Simulation summary

Within r²SCAN, HfY6GdSi8O28 (P1) is found to have a formation energy of -3.42 eV/atom. V4CsO10 (C2/m) was studied in r²SCAN, where its shear modulus μ equals 33 GPa and its Young's modulus of elasticity equals 85 GPa. Within HSE, ZrMgO3 (R3c) is found to have a calculated band gap of 6.46 eV. Within r²SCAN, AlBeZnLiS4(010) surface (Pc) is found to have an IP of 6.51 eV. Ta2YLa2LiO8F4 (P2/c) was studied in r²SCAN, where its density equals 6.57 g/cm^3, its energy above the convex hull of competing phases equals 27 meV per atom and its E_coh equals 6.78 eV/atom. Within r2SCAN+rVV10, the (100) surface plane of malayaite (SnCaSiO5) is found to have an IP of 6.72 eV. Within r²SCAN, AlTiIr2 (I4/mmm) is found to have a density of 13.33 g/cm^3, an E_coh of 6.64 eV/atom and a DOS at the Fermi level of 0.581 per eV per atom. MoGa6Al7Sb6As7F (R3) was studied in r2SCAN+rVV10, where its cell volume per atom equals 25.0 A^3/atom. Within r²SCAN, Ni2Fe3Mn3Zr4 (C2/m) is found to have a formation energy of -0.26 eV/atom. In2SeS2 (P-3m1) was studied in r2SCAN+rVV10, where its formation energy equals -0.71 eV/atom. Within DD-r2SCANH with spin-orbit coupling, ThCu2SrS4 (P2/m) is found to have a calculated band gap of 3.07 eV. Within r2SCAN+rVV10, Si7Se4S10 (Ibam) is found to have a total magnetic moment per atom of 0.00 μ_B/atom. Within r2SCAN+rVV10, HgF2·H2O (P21) is found to have a cell volume per atom of 10.3 A^3/atom. The (100) surface of ErOF (Pnma) was studied in r²SCAN (remark: 4f levels left out), where its IP equals 6.55 eV. Within r²SCAN, Ti5ZnHgN4 (P3m1) is found to have a mean surface energy of the equilibrium morphology of 1.24 J/m2, a fractional area of the dominant set of symmetry-equivalent faces on the Wulff polyhedron of 67 %, a flatness of the Wulff polyhedron of 1.44, an elongation of the equilibrium morphology of 1, a Wadell sphericity of the Wulff polyhedron of 0.83 and a formation energy of a 5 nm nanoparticle of -1.337 eV/atom. La7Ni16 (I-42m) was studied in r²SCAN, where its total magnetic moment per atom equals 0.00 μ_B/atom. Within r²SCAN, NiTi (Pnma) is found to have a formation energy of -0.40 eV/atom. Experimentally, NiTi (B2, Pm-3m) has a formation enthalpy of -67 kJ/mol, or -0.347 eV/atom. CsSbSe2 (P21/c) was studied in HSE, where its calculated minimum direct band gap equals 2.33 eV and its calculated band-gap energy (incl. SOC) equals 2.26 eV. Within r²SCAN, InNi2Sc2 (I41/amd) is found to have a B0 of 100 GPa. Within r2SCAN+U, V2ScSr2O9 (Pm) is found to have a total magnetic moment per atom of 0.00 μ_B/atom. Within r²SCAN, YSnI5 (C2/m) is found to have a density of 4.40 g/cm^3, an energy above the convex hull of competing phases of 2 meV per atom and an E_coh of 3.12 eV/atom. Within r²SCAN, Zn4Rh3 (R-3) is found to have a total magnetic moment per atom of 0.00 μ_B/atom. Ta6Au7C4 (R-3m) was studied in r²SCAN, where its shear modulus μ equals 75 GPa and its Young's modulus of elasticity equals 200 GPa. Within GGA-PBEsol, InLa4RbTe4 (P2/m) is found to have a B0 of 39 GPa.